compound; system; functional; remark; activation barrier from the separately adsorbed reactants [eV]
protonation of adsorbed acac by N2H4* to form Hacac* and NH2NH* on Rh(211); Hacac: acetylacetone (enol), acac: acetylacetonate; rev-vdW-DF2; "this method missed its lab check; a lower minimum lies just before the saddle"; 0.41
the reaction Ti(N(CH3)2)2Cl2* + AlCl2* → Ti(N(CH3)2)2Cl* + AlCl3* on Al-terminated γ-TiAl(110); -; r2SCAN+rVV10//rev-vdW-DF2; "the same calculation in rev-vdW-DF2 missed its lab check; the slab's lower magnetic state isn't used"; 0.49
the reaction CH3CH2OH* + F* → CH3CH2O* + HF* on Ru(0001); -; rev-vdW-DF2; "this method missed its lab check; a lower minimum lies just before the saddle"; 0.14
the reaction Si2H6* + Cl* → SiH3SiH2* + HCl* on Ni/Si-terminated NiSi(111); -; rev-vdW-DF2; this method missed its lab check; 1.23
the reaction cyclo[C(CC)CHCH(O)CHCHCH]* + O* → cyclo[C(CC)CCH(O)CHCHCH]* + OH* on Mo(111); -; r2SCAN+rVV10//rev-vdW-DF2; the same calculation in rev-vdW-DF2 missed its lab check; 1.68
surface step NiHCl* + H* → NiCl* + H2* on the Al/Ni-terminated (110) face of NiAl; -; optB88-vdW//rev-vdW-DF2; the same calculation in rev-vdW-DF2 missed its lab check; 1.08
reaction SiCl* + H* → HCl* + Si* on Ir(111); -; rev-vdW-DF2; this method missed its lab check; 1.82
reaction SiH4* + Br* → SiH3* + HBr* on Si-terminated ZrSi2(021) (axes c < a < b); -; rev-vdW-DF2; "this method missed its lab check; a lower path, on which other bonds change too, may exist"; 1.82
the reaction AlF* + H* → Al* + HF* on Al/Co-terminated CoAl(110); -; r2SCAN+rVV10//rev-vdW-DF2; "the same calculation in rev-vdW-DF2 missed its lab check; the slab's lower magnetic state isn't used"; 2.99
conversion of Mo(OH)N* and H* to MoN* and H2O* on the mixed Mo–N termination of β-Mo2N(001); -; r2SCAN+rVV10//rev-vdW-DF2; "the same calculation in rev-vdW-DF2 missed its lab check; the program warned about an electronic state; the saddle is only one stage's, and another may be higher; DFT didn't follow the whole path"; 2.51
reaction Ti(CH3CH(CH3)O)4* + H* → Ti(CH3CH(CH3)O)3* + CH3CH(CH3)OH* on N/Ti-terminated TiN(100); -; rev-vdW-DF2; "this method missed its lab check; the saddle is only one stage's, and another may be higher; DFT didn't follow the whole path"; 1.64
step NH3* + O* → NH2* + OH* on NbSi2(10-12) with Si termination; -; RPBE//rev-vdW-DF2; "the surface itself rearranges; the barrier may be too low, as DFT didn't follow the whole path"; 0.70
reaction of CuCl* with H* forming Cu* and HCl* on Cu(111); -; r2SCAN+rVV10//rev-vdW-DF2; "the same calculation in rev-vdW-DF2 missed its lab check; only an estimate, as no saddle converged; the top lies below the separated reactants or products"; 1.51
PtF* + H* → Pt* + HF* on the Si-terminated PtSi(011) surface (lattice parameters b < a < c); -; rev-vdW-DF2; this method missed its lab check; 1.32
adsorbed Si2H6 + adsorbed Cl → adsorbed SiH3SiH2 + adsorbed HCl on Si-terminated tetragonal WSi2(112); -; optB88-vdW//rev-vdW-DF2; "the same calculation in rev-vdW-DF2 missed its lab check; a lower path, on which other bonds change too, may exist"; 1.50
the reaction Ir(EtCp)(cod)* + H* → Ir(cod)* + EtCpH* on Al/Ir-terminated IrAl(110); EtCpH: 1-ethylcyclopentadiene, cod: 1,5-cyclooctadiene; rev-vdW-DF2; "this method missed its lab check; the path may rise further; a lower path, on which other bonds change too, may exist; only an estimate, as no saddle converged"; 1.74